Relaxed structures from a DFT study of an ordered monolayer of the carboxylic acid C13H26O2 (R-COOH → RCOO* + H*, R = dodecyl, H* on a surface anion) on bare rutile SnO2(110)

They can include metastable forms, forms that only their symmetry keeps from distorting, and reference structures, such as a clean host or a free molecule. Many lattices were held, and may come from another functional. Learned potentials proposed many of the starting structures, and made any amorphous part.

A slab (26 C, 52 H, 36 O and 16 Sn atoms), relaxed in rev-vdW-DF2 with the first 24 atoms held:
130
Lattice="5.2423 3.6658 0 -3.8451 5.4987 0 0 0 48" pbc="T T F"
O 0.697 4.582 1
O 3.318 6.415 1
Sn -0.614 3.666 2.164
Sn 2.007 5.498 2.164
O 0.594 1.937 2.285
O 3.216 3.77 2.285
O -1.823 5.394 2.286
O 0.799 7.226 2.286
Sn 2.619 1.833 2.57
Sn 5.24 3.666 2.57
O 0.697 4.582 3.616
O 3.318 6.415 3.616
O 2.619 1.833 4.556
O 5.24 3.666 4.556
Sn 0.696 4.582 5.634
Sn 3.317 6.415 5.634
O 0.139 2.589 5.745
O 2.76 4.421 5.745
O -1.367 4.743 5.744
O 1.254 6.576 5.744
Sn 1.308 0.917 5.898
Sn 3.93 2.749 5.898
O 2.619 1.833 7.166
O 5.24 3.666 7.166
O 0.711 4.582 7.775
O 3.314 6.403 7.773
Sn -0.613 3.665 9.077
Sn 2.01 5.498 9.122
O 0.56 1.98 9.19
O 3.19 3.816 9.211
O -1.791 5.347 9.159
O 0.833 7.182 9.191
Sn -1.226 7.328 9.238
Sn -3.841 5.496 9.266
O -1.912 2.781 10.449
O 0.669 4.577 10.451
O -3.798 5.483 11.337
O -1.231 7.288 11.277
O 2.777 4.415 12.391
Sn 0.719 4.577 12.529
Sn 3.311 6.408 12.525
O 1.259 6.571 12.485
Sn 0.063 8.225 12.621
O 0.121 2.604 12.673
O -1.333 4.708 12.749
Sn -2.502 6.428 12.666
O 2.615 1.88 13.947
O 1.412 9.122 13.938
O 1.153 4.728 14.646
O 3.039 6.046 14.644
H 0.001 0.303 14.888
C 2.187 5.25 15.192
H -1.219 6.943 15.33
O 0.445 0.806 16.304
O -1.14 6.514 16.304
H 3.292 4.068 16.507
C 2.503 4.841 16.614
H 0.767 3.58 16.805
C -2.278 6.063 16.79
H 3.009 5.687 17.11
C 1.337 4.293 17.427
H -1.501 4.325 17.673
H 0.65 5.122 17.664
H 1.238 7.8 17.888
C -2.116 5.183 18.002
H 2.464 2.761 18.461
C 1.829 8.364 18.634
C 1.785 3.596 18.716
H -1.489 5.719 18.738
H -0.036 2.446 18.869
H 5.051 3.73 18.926
H 2.381 4.292 19.34
C 0.596 3.075 19.528
H 2.719 6.615 19.545
H -0.038 3.93 19.828
H 0.236 6.418 19.88
C 2.113 7.488 19.853
H 1.579 1.398 20.49
H -2.497 4.387 20.567
C 0.862 7.004 20.581
C 0.965 2.272 20.776
H 4.321 4.883 20.882
H 0.249 7.874 20.883
H 1.608 2.887 21.437
H 1.779 5.272 21.498
C -0.262 1.799 21.558
C 1.185 6.153 21.808
H -0.857 2.679 21.871
H -0.708 5.109 21.903
H -3.193 5.562 22.477
H 1.841 6.733 22.488
C -0.049 5.689 22.579
C 0.068 0.951 22.786
H 3.408 3.588 22.888
H -0.639 6.572 22.892
H 0.731 1.526 23.462
H 0.872 3.955 23.493
C 4.074 4.162 23.563
C 0.288 4.842 23.806
H -1.607 3.806 23.924
H 3.49 5.048 23.879
H 0.956 5.42 24.474
H 1.143 7.921 24.468
C -0.943 4.391 24.591
C 4.407 3.309 24.787
H 2.507 2.279 24.912
H -1.53 5.28 24.893
H -0.018 2.673 25.527
H 5.08 3.882 25.456
C 3.183 2.852 25.579
C -0.61 3.559 25.828
H 2.603 3.735 25.908
H 2.737 6.188 25.935
H 0.048 4.147 26.498
H 0.282 6.617 26.453
C -1.845 3.108 26.606
C -0.305 7.49 26.792
H -2.432 3.995 26.906
H -2.208 6.434 26.94
H -0.945 1.381 27.545
H 0.366 8.064 27.458
C -1.523 7.013 27.582
C -1.522 2.274 27.846
H 1.752 2.364 27.99
H 1.795 4.92 27.979
H -1.23 6.367 28.425
H -0.857 2.856 28.511
C 2.473 5.511 28.619
H 1.907 6.386 28.978
H 2.728 4.893 29.494

A slab (26 C, 52 H, 36 O and 16 Sn atoms), relaxed in rev-vdW-DF2 with the first 24 atoms held:
130
Lattice="-6.4663 3.6658 0 -5.2423 -3.6658 0 0 0 48" pbc="T T F"
O -7.167 -0.917 1
O -4.546 0.916 1
Sn -5.856 0 2.164
Sn -3.235 1.833 2.164
O -4.648 -1.729 2.285
O -9.686 -0.105 2.286
O -2.027 0.104 2.285
O -7.065 1.728 2.286
Sn -2.623 -1.833 2.57
Sn -0.002 0 2.57
O -7.167 -0.917 3.616
O -4.546 0.916 3.616
O -2.624 -1.833 4.556
O -0.003 0 4.556
Sn -7.167 -0.917 5.634
Sn -4.546 0.916 5.634
O -5.103 -1.077 5.745
O -9.231 -0.756 5.744
O -2.482 0.756 5.745
O -6.61 1.077 5.744
Sn -3.934 -2.749 5.898
Sn -1.313 -0.916 5.898
O -2.623 -1.833 7.166
O -0.002 0 7.166
O -7.164 -0.931 7.778
O -4.527 0.9 7.775
Sn -5.848 -0.007 9.09
Sn -3.231 1.82 9.123
O -4.675 -1.696 9.209
O -9.651 -0.166 9.16
O -2.05 0.142 9.206
O -7.024 1.679 9.166
Sn -9.081 1.817 9.235
Sn -6.46 3.654 9.257
O -7.162 -0.885 10.455
O -4.567 0.907 10.465
O -9.054 1.754 11.269
O -6.434 3.618 11.326
O -2.448 0.727 12.384
Sn -7.16 -0.945 12.526
O -5.106 -1.089 12.643
O -9.223 -0.795 12.553
Sn -10.377 0.894 12.645
Sn -4.488 0.876 12.563
Sn -7.783 2.69 12.614
O -6.545 1.024 12.756
O -2.646 -1.819 13.895
O -0.071 0.026 13.952
O -7.366 -1.25 14.643
O -3.978 1.057 14.726
H -6.495 3.198 14.832
H -9.028 1.581 15.233
C -2.979 1.672 15.248
O -6.927 2.323 16.125
O -8.982 1.368 16.291
H -5.885 -2.471 16.782
C -2.786 1.53 16.755
C -7.837 1.783 16.781
H -6.344 -0.782 16.964
H -3.097 0.505 17.024
H -8.783 -1.462 17.21
C -6.616 -1.807 17.274
H -5.602 1.146 18.293
C -7.707 1.581 18.266
H -5.987 2.856 18.413
H -8.046 0.561 18.516
H -8.44 2.255 18.749
C -6.477 -1.944 18.802
C -6.302 1.858 18.765
H -4.357 -2.401 18.852
H -4.72 -0.682 18.977
H -1.546 0.706 19.115
C -5.052 -1.68 19.323
H -7.181 -1.254 19.308
H -9.669 -0.645 20.34
H -4.089 1.289 20.312
C -6.189 1.784 20.277
H -6.524 0.792 20.637
C -4.767 2.048 20.747
H -6.877 2.519 20.736
C -4.915 -1.751 20.853
H -3.117 -0.54 20.972
H -9.279 1.387 20.959
H -5.261 -2.741 21.208
H -5.599 -1.014 21.317
C -3.489 -1.505 21.37
H -7.785 -2.174 22.311
H -8.061 -0.431 22.29
C -4.627 2.056 22.261
C -8.437 -1.379 22.723
H -5 1.097 22.671
H -5.285 2.837 22.686
C -3.362 -1.493 22.9
H -1.533 -0.328 22.975
H -7.741 1.594 23.006
H -3.744 -2.449 23.308
H -4.019 -0.707 23.318
C -1.928 -1.272 23.4
C -8.3 -1.336 24.239
H -6.223 -1.928 24.31
H -6.475 -0.181 24.276
H -8.946 -0.533 24.641
C -6.866 -1.122 24.712
H -3.452 1.388 24.668
C -1.8 -1.224 24.926
H -6.185 1.844 25.032
H -6.429 3.59 24.99
H -2.446 -0.42 25.326
H -8.663 1.501 25.356
C -6.832 2.652 25.42
C -6.737 -1.072 26.232
H -4.658 -1.656 26.314
H -4.915 0.088 26.281
H -7.388 -0.269 26.628
H -7.132 -2.014 26.66
C -5.306 -0.854 26.715
C -6.71 2.709 26.945
H -10.103 0.201 27.04
H -4.614 2.111 27.088
H -0.889 -0.149 27.333
H -7.11 1.773 27.377
C -5.276 2.922 27.429
C -5.177 -0.804 28.238
H -3.354 0.393 28.328
H -3.071 -1.363 28.353
H -10.461 -0.704 28.529
H -5.835 -0.007 28.631
H -5.557 -1.751 28.664
C -3.743 -0.566 28.71
H -3.676 -0.538 29.809

A slab (26 C, 52 H, 36 O and 16 Sn atoms), relaxed in rev-vdW-DF2 with the first 24 atoms held:
130
Lattice="5.2423 3.6658 0 -3.8451 5.4987 0 0 0 48" pbc="T T F"
O 0.697 4.582 1
O 3.318 6.415 1
Sn -0.614 3.666 2.164
Sn 2.007 5.498 2.164
O 0.594 1.937 2.285
O 3.216 3.77 2.285
O -1.823 5.394 2.286
O 0.799 7.226 2.286
Sn 2.619 1.833 2.57
Sn 5.24 3.666 2.57
O 0.697 4.582 3.616
O 3.318 6.415 3.616
O 2.619 1.833 4.556
O 5.24 3.666 4.556
Sn 0.696 4.582 5.634
Sn 3.317 6.415 5.634
O 0.139 2.589 5.745
O 2.76 4.421 5.745
O -1.367 4.743 5.744
O 1.254 6.576 5.744
Sn 1.308 0.917 5.898
Sn 3.93 2.749 5.898
O 2.619 1.833 7.166
O 5.24 3.666 7.166
O 0.699 4.597 7.774
O 3.303 6.416 7.772
Sn -0.617 3.668 9.077
Sn 2.005 5.502 9.121
Sn 2.612 1.836 9.238
O 0.558 1.985 9.157
O 3.183 3.819 9.189
O -1.797 5.349 9.19
O 0.83 7.188 9.211
Sn -0.005 0.009 9.266
O -1.893 2.749 10.448
O 0.68 4.557 10.45
O -0.007 0.056 11.337
O 2.57 1.847 11.277
O 1.247 6.595 12.388
O 2.751 4.43 12.488
Sn 0.692 4.607 12.528
Sn 3.301 6.413 12.524
Sn 3.895 2.739 12.621
Sn 1.326 0.948 12.666
O 0.11 2.634 12.748
O -1.367 4.722 12.672
O 5.198 3.702 13.939
O -1.189 7.312 13.947
O 0.976 4.956 14.645
O 2.856 6.282 14.651
H -3.559 5.375 14.881
C 1.821 5.745 15.197
H 2.253 1.946 15.346
O 1.877 2.152 16.319
O -2.926 5.594 16.302
H 1.076 7.16 16.538
C 1.547 6.161 16.627
C 1.069 1.227 16.799
H -0.213 4.932 16.813
H 2.516 6.351 17.119
C 0.651 5.227 17.434
H -0.31 2.534 17.694
H 1.21 4.301 17.653
H 3.928 3.892 17.896
C 0.296 1.667 18.016
H -0.42 6.78 18.495
C 4.651 4.265 18.645
C 0.148 5.861 18.735
H 1.012 2.076 18.751
H -1.528 4.507 18.88
H 1.419 8.892 18.938
H 1.004 6.189 19.357
C -0.73 4.901 19.542
H 3.282 5.675 19.551
H -0.127 4.025 19.843
H 2.292 3.389 19.885
C 3.912 4.819 19.862
H -2.001 6.374 20.502
H -0.593 1.57 20.577
C 3.047 3.793 20.588
C -1.375 5.508 20.789
H 3.672 2.931 20.892
H 2.257 7.732 20.884
H 1.701 5.219 21.503
H -0.589 5.915 21.455
C -2.226 4.501 21.565
C 2.343 4.373 21.814
H 0.745 2.916 21.908
H -1.59 3.653 21.883
H 0.269 0.433 22.471
H 3.102 4.808 22.495
C 1.505 3.355 22.585
C -2.93 5.091 22.787
H 2.15 2.513 22.901
H 0.721 7.291 22.879
H 0.158 4.787 23.492
H -2.176 5.532 23.469
C 1.474 7.736 23.559
C 0.808 3.949 23.809
H -0.783 2.488 23.924
H 2.121 6.898 23.881
H 3.96 3.666 24.451
H 1.568 4.397 24.479
C -0.019 2.931 24.593
C 0.766 8.331 24.776
H 0.631 2.091 24.903
H -0.821 6.863 24.898
H 1.52 8.785 25.449
H -1.353 4.366 25.513
C -0.065 7.32 25.567
C -0.709 3.522 25.824
H 2.945 5.724 25.923
H 0.584 6.487 25.899
H 2.434 3.27 26.432
H 0.056 3.958 26.497
C -1.541 2.503 26.6
C 3.077 2.439 26.776
H -0.891 1.665 26.917
H -2.369 6.464 26.936
H 3.834 2.901 27.438
H 2.335 7.578 27.507
C -1.603 6.939 27.573
C 2.997 6.751 27.826
H 1.424 5.244 27.953
H -0.976 6.133 27.987
H 1.721 1.927 28.414
H -1.492 3.541 28.495
C 2.187 5.711 28.599
H 2.836 4.904 28.978
H 1.668 6.158 29.461

A slab (26 C, 52 H, 36 O and 16 Sn atoms), relaxed in rev-vdW-DF2 with the first 24 atoms held:
130
Lattice="5.2423 3.6658 0 -3.8451 5.4987 0 0 0 48" pbc="T T F"
O 0.697 4.582 1
O 3.318 6.415 1
Sn -0.614 3.666 2.164
Sn 2.007 5.498 2.164
O 0.594 1.937 2.285
O 3.216 3.77 2.285
O -1.823 5.394 2.286
O 0.799 7.226 2.286
Sn 2.619 1.833 2.57
Sn 5.24 3.666 2.57
O 0.697 4.582 3.616
O 3.318 6.415 3.616
O 2.619 1.833 4.556
O 5.24 3.666 4.556
Sn 0.696 4.582 5.634
Sn 3.317 6.415 5.634
O 0.139 2.589 5.745
O 2.76 4.421 5.745
O -1.367 4.743 5.744
O 1.254 6.576 5.744
Sn 1.308 0.917 5.898
Sn 3.93 2.749 5.898
O 2.619 1.833 7.166
O 5.24 3.666 7.166
O 0.674 4.614 7.779
O 3.295 6.449 7.782
O 0.553 1.998 9.139
Sn -0.623 3.685 9.112
O 3.174 3.831 9.139
Sn 1.993 5.514 9.108
Sn 2.602 1.858 9.245
Sn 5.223 3.692 9.241
O -1.805 5.368 9.242
O 0.818 7.202 9.244
O 0.716 4.558 10.463
O 3.349 6.368 10.455
O 2.513 1.98 11.302
O 5.142 3.802 11.301
O -1.428 4.801 12.355
O 1.221 6.651 12.384
Sn 3.279 6.47 12.527
Sn 1.264 0.967 12.616
Sn 3.885 2.808 12.61
Sn 0.632 4.672 12.56
O 0.113 2.674 12.719
O 2.684 4.48 12.741
O 5.152 3.767 13.976
O -1.144 7.211 13.956
H -0.608 6.452 14.407
O -2.169 3.302 14.515
H 4.624 4.374 14.632
O 0.339 5.166 14.6
H 0.73 2.642 15.031
H 2.134 3.507 15.611
C 3.153 6.262 15.616
O 3.716 5.147 15.69
C 0.315 4.529 15.811
C 1.097 3.245 15.872
H -2.68 4.365 16.633
H 1.385 6.727 16.628
O -0.288 5.054 16.738
C 2.46 6.945 16.779
H 1.524 1.429 16.89
C 1.074 2.407 17.151
H 0.038 2.198 17.446
H 2.869 3.268 17.976
H 3.2 5.45 18.141
C 2.883 6.506 18.179
C 1.855 2.991 18.326
H -1.48 3.427 18.5
H 1.37 3.924 18.664
H 0.852 6.143 18.78
H -1.387 6.582 19.142
C 1.751 6.631 19.2
H 1.479 7.694 19.351
C 1.994 2.021 19.504
H -0.008 1.16 19.571
C 0.698 1.68 20.247
H 2.708 2.45 20.233
H 2.643 5.027 20.332
C 2.095 5.966 20.536
H 0.191 2.614 20.561
H 0.138 5.089 20.741
H 2.795 6.599 21.115
H -2.357 5.379 21.15
C 0.865 5.631 21.378
C 0.963 0.801 21.473
H 4.255 3.535 21.608
H 0.352 6.559 21.694
H 1.671 1.327 22.145
C -0.285 0.416 22.268
H 1.73 3.867 22.273
H -0.82 1.331 22.586
C 1.184 4.773 22.6
H -0.749 3.815 22.713
H 1.968 7.81 23.177
H 1.881 5.318 23.268
C -0.056 4.357 23.387
C 1.425 8.72 23.496
H -0.516 7.774 23.635
H -0.605 5.258 23.72
H -3.117 5.604 24.156
H 0.812 2.578 24.258
C 0.187 8.317 24.298
C 0.264 3.479 24.595
H 3.493 3.728 24.624
H -1.661 2.502 24.723
H 1.041 6.538 25.195
H 0.962 4.02 25.264
C -0.97 3.056 25.389
C 0.497 7.446 25.518
H -1.443 6.504 25.616
H -1.525 3.956 25.715
H 1.191 7.988 26.191
H -0.095 1.288 26.284
C -0.754 7.038 26.299
C -0.644 2.193 26.609
H 2.549 2.447 26.619
H 2.672 4.893 26.735
H 0.064 5.236 27.222
H 0.049 2.744 27.275
C 3.361 5.443 27.403
C -0.461 6.16 27.515
H 2.813 6.348 27.722
H -1.389 5.871 28.035
H 0.18 6.687 28.242
H 4.241 3.673 28.325
C 3.694 4.584 28.621
H 2.787 4.268 29.16
H -0.91 1.47 29.331

A slab (26 C, 52 H, 52 O and 24 Sn atoms), relaxed in rev-vdW-DF2 with the first 36 atoms held:
154
Lattice="-9.0874 1.8329 0 1.2239 -7.3316 0 0 0 48" pbc="T T F"
O -0.701 -4.583 1
O -7.167 -0.917 1
O -4.546 0.916 1
Sn -2.011 -5.499 2.164
Sn 0.61 -3.666 2.164
Sn -5.856 0 2.164
O -5.841 -5.604 2.286
O -3.22 -3.771 2.286
O -7.269 -3.562 2.285
O -0.599 -1.938 2.286
O -4.648 -1.729 2.285
O -2.027 0.104 2.285
Sn -5.245 -3.666 2.57
Sn -2.623 -1.833 2.57
Sn -0.002 0 2.57
O -0.701 -4.583 3.616
O -7.167 -0.917 3.616
O -4.546 0.916 3.616
O -5.245 -3.666 4.556
O -2.624 -1.833 4.556
O -0.003 0 4.556
Sn -0.701 -4.582 5.634
Sn -7.167 -0.917 5.634
Sn -4.546 0.916 5.634
O -1.258 -6.576 5.745
O -2.765 -4.422 5.744
O -7.725 -2.91 5.745
O -0.144 -2.589 5.744
O -5.103 -1.077 5.745
O -6.61 1.077 5.744
Sn -6.555 -4.582 5.898
Sn -3.934 -2.749 5.898
Sn -1.313 -0.916 5.898
O -5.245 -3.666 7.166
O -2.623 -1.833 7.166
O -0.002 0 7.166
O -0.692 -4.601 7.772
O -7.152 -0.934 7.769
O -4.528 0.9 7.778
O -5.796 -5.651 9.135
Sn -2.004 -5.508 9.102
O -0.564 -1.995 9.143
Sn -8.473 -1.84 9.096
Sn -5.848 -0.003 9.091
O -3.184 -3.821 9.183
O -7.292 -3.518 9.197
O -4.671 -1.69 9.242
O -2.056 0.139 9.212
Sn -9.077 1.821 9.238
Sn -5.239 -3.677 9.257
Sn -2.609 -1.845 9.26
O -0.725 -4.565 10.443
O -7.173 -0.876 10.432
O -3.337 -6.394 10.471
O -5.183 -3.79 11.324
O -2.58 -1.865 11.337
O -9.022 1.754 11.262
O -7.676 -2.932 12.354
O -1.239 -6.571 12.506
Sn -0.642 -4.61 12.521
O -0.144 -2.621 12.517
Sn -7.171 -0.94 12.499
Sn -4.519 0.882 12.547
Sn -3.915 -2.788 12.608
O -5.112 -1.12 12.556
Sn -6.573 -4.642 12.671
Sn -1.247 -0.904 12.667
O -6.56 1.013 12.741
O -2.703 -4.454 12.779
O 1.208 -7.305 13.953
O -5.24 -3.661 13.979
O -2.663 -1.793 14.007
H -3.156 -1.068 14.483
O -0.194 -4.482 14.647
H -4.776 -4.314 14.634
O -7.404 -1.318 14.601
O -4.188 0.495 14.638
C -8.204 -2.155 15.15
C -3.259 -6.105 15.682
O -4.065 -5.151 15.686
H -5.725 -2.421 16.074
H -1.871 0.371 16.063
H -7.934 -3.757 16.464
C -7.813 -2.66 16.521
H -2.801 -1.042 16.6
C -6.388 -2.3 16.946
C -2.527 -0.007 16.869
C -2.552 -6.464 16.973
H 0.517 -4.141 17.249
H -6.338 -1.234 17.231
H -8.902 1.339 17.357
H -2.308 -5.501 17.453
H -3.819 -3.114 17.454
H -4.531 0.394 17.631
H -6.011 -4.247 17.791
H -0.72 -1.901 17.928
C -5.876 -3.187 18.08
C -0.477 -0.848 18.172
C -1.762 -0.02 18.192
C -4.397 -2.956 18.385
H -0.287 -6.31 18.474
H -4.237 -1.903 18.687
H -1.801 -3.838 18.793
H -6.844 0.647 18.763
H -6.48 -3.031 18.996
H -2.423 -0.397 18.998
H -4.052 -4.933 19.178
H -7.716 -0.793 19.311
C -3.855 -3.884 19.471
C -8.83 1.052 19.511
C -7.521 0.269 19.555
C -2.362 -3.707 19.74
H -7.401 -5.219 19.756
H 0.247 -4.67 20.129
H -2.168 -2.666 20.062
H -4.825 -0.06 20.197
H -0.414 -1.151 20.311
H -4.417 -3.721 20.412
H -2.013 -5.713 20.471
H -5.717 -1.491 20.732
C -1.815 -4.671 20.791
C -6.822 0.357 20.912
C -5.516 -0.431 20.98
C -0.321 -4.505 21.067
H -5.401 -5.912 21.151
H -0.118 -3.46 21.367
H -6.814 -3.589 21.531
H -2.845 -0.833 21.603
H -2.376 -4.532 21.736
H -7.509 -0.01 21.7
H 0.009 -6.498 21.835
C 0.198 -5.453 22.147
H -3.772 -2.236 22.148
C -4.821 -0.357 22.34
C -3.537 -1.183 22.395
C -7.403 -3.45 22.46
H -4.595 0.698 22.583
H -7.214 -2.41 22.788
H -4.791 -4.37 22.946
H -0.864 -1.722 22.986
H -0.387 -5.3 23.074
H -5.518 -0.708 23.126
H -7.072 -5.457 23.186
C -6.894 -4.421 23.527
H -1.832 -3.072 23.622
C -2.821 -1.132 23.745
C -5.412 -4.235 23.849
C -1.572 -2.012 23.781
H -2.55 -0.085 23.974
H -5.214 -3.222 24.238
H -7.493 -4.295 24.447
H -3.52 -1.448 24.541
H -5.064 -4.959 24.602
H -1.043 -1.935 24.743

A slab (26 C, 52 H, 52 O and 24 Sn atoms), relaxed in rev-vdW-DF2 with the first 36 atoms held:
154
Lattice="7.8635 5.4987 0 -3.8451 5.4987 0 0 0 48" pbc="T T F"
O 0.697 4.582 1
O 3.318 6.415 1
O 5.939 8.248 1
Sn -0.614 3.666 2.164
Sn 2.007 5.498 2.164
Sn 4.628 7.331 2.164
O 0.594 1.937 2.285
O 3.216 3.77 2.285
O -1.823 5.394 2.286
O 5.837 5.603 2.285
O 0.799 7.226 2.286
O 3.42 9.059 2.286
Sn 2.619 1.833 2.57
Sn 5.24 3.666 2.57
Sn 7.861 5.499 2.57
O 0.697 4.582 3.616
O 3.318 6.415 3.616
O 5.939 8.248 3.616
O 2.619 1.833 4.556
O 5.24 3.666 4.556
O 7.861 5.499 4.556
Sn 0.696 4.582 5.634
Sn 3.317 6.415 5.634
Sn 5.939 8.248 5.634
O 0.139 2.589 5.745
O 2.76 4.421 5.745
O -1.367 4.743 5.744
O 5.381 6.254 5.745
O 1.254 6.576 5.744
O 3.875 8.409 5.744
Sn 1.308 0.917 5.898
Sn 3.929 2.749 5.898
Sn 6.551 4.582 5.898
O 2.619 1.833 7.166
O 5.24 3.666 7.166
O 7.861 5.499 7.166
O 0.703 4.585 7.768
O 3.316 6.411 7.779
O 5.935 8.243 7.769
Sn -0.614 3.661 9.085
Sn 2.014 5.501 9.095
Sn 4.621 7.327 9.107
O 0.568 1.983 9.18
O 3.188 3.812 9.219
O -1.786 5.348 9.18
O 5.797 5.647 9.168
O 0.833 7.185 9.214
O 3.446 9.005 9.161
Sn 4.014 10.992 9.242
Sn 5.245 3.669 9.262
Sn -1.225 7.326 9.254
O 0.708 4.593 10.424
O 5.926 8.247 10.433
O 3.314 6.402 10.486
O 5.273 3.688 11.333
O -1.223 7.319 11.329
O 3.989 10.97 11.266
O 0.138 2.587 12.387
Sn -1.92 2.764 12.503
Sn 0.68 4.563 12.48
O -1.354 4.76 12.473
Sn 1.253 0.884 12.632
Sn 3.313 6.418 12.583
Sn 0.101 8.249 12.595
O 3.894 8.399 12.594
O 2.728 4.421 12.686
Sn 6.596 4.615 12.729
O 5.37 6.285 12.666
O 1.236 6.537 12.656
O 0.024 0.036 13.97
O 2.618 1.844 14.006
O 1.384 9.122 13.965
H 2.198 2.507 14.598
O -1.548 2.978 14.62
O 0.435 4.158 14.628
H 4.725 4.161 14.717
O 3.269 6.663 14.675
C -0.526 3.502 15.184
C 3.665 6.034 15.73
O 4.022 4.825 15.791
H 3.595 8.819 16.091
H 0.094 2.261 16.742
C -0.414 3.245 16.668
H -0.425 6.167 16.68
H 2.074 8.237 16.774
C 3.166 8.27 16.948
H -1.438 3.085 17.04
C 3.735 6.858 16.996
H 1.326 4.47 17.079
H 4.812 6.887 17.248
C 0.321 4.293 17.5
H 6.976 5.493 17.453
C -0.438 5.617 17.641
H 3.276 6.26 17.804
H -1.504 5.404 17.865
H 3.31 2.937 18.092
C 3.473 9.012 18.249
H 5.588 4.803 18.3
C 6.689 4.899 18.344
H 4.571 9.102 18.367
H 0.477 3.864 18.507
H 1.204 6.704 18.546
C 0.141 6.485 18.761
H -1.324 2.099 18.919
C 3.242 2.3 18.996
H 2.164 2.087 19.149
H 3.134 8.404 19.113
H 0.335 0.299 19.608
H 3.119 5.028 19.583
C 7.102 5.636 19.619
H 0.139 5.898 19.701
C 6.395 6.973 19.819
H 5.303 6.807 19.897
H 1.012 8.773 20.059
C 3.78 3.068 20.207
H -1.533 4.198 20.263
C 3.049 4.381 20.479
H 6.907 4.986 20.495
H 1.968 4.179 20.619
C -0.982 2.255 21.037
H 0.112 2.407 20.961
H 3.039 7.121 21.008
H -0.125 7.92 21.104
C -1.673 3.609 21.191
H 5.098 8.955 21.287
H 4.669 5.307 21.579
H -1.783 6.354 21.628
C 3.58 5.144 21.694
C 2.884 6.488 21.904
H -1.139 1.653 21.954
H 1.79 6.328 21.971
H -0.078 4.599 22.268
C -1.166 4.421 22.381
H 2.907 9.218 22.387
H 3.462 4.521 22.601
C -1.881 5.758 22.557
H -2.966 5.581 22.687
H 1.744 3.005 23.048
C 3.359 7.247 23.143
H 4.459 7.371 23.1
H -1.276 3.823 23.307
H 1.601 8.492 23.323
C 2.7 8.619 23.294
H -0.283 6.792 23.581
C -1.356 6.573 23.74
C 1.717 2.375 23.953
H 3.156 6.639 24.047
H 0.657 2.172 24.178
C 3.163 9.384 24.532
H 4.255 9.536 24.52
H 6.532 4.878 24.596
H -1.407 5.956 24.656
H 2.13 2.966 24.786
H 2.915 8.833 25.454
